First-principles data

amorphous InGaZnO4 of low density (5.53 g/cm³), In atom (bonded to 5 O; 1.96 Å from the defect) at an O vacancy (charge +2; the missing O was bonded to 2 In and 2 Zn; nearest metals In at 2.0 Å, Zn at 2.5 Å, In at 2.6 Å, Zn at 3.1 Å and Zn at 3.3 Å)
functional: LAK on r2SCAN geometries
remark: such values missed their lab check, which had only other elements; a learned potential made the glass; includes a lasting rearrangement of the glass
nuclear quadrupole interaction constant C_Q(¹¹⁵In): 103 MHz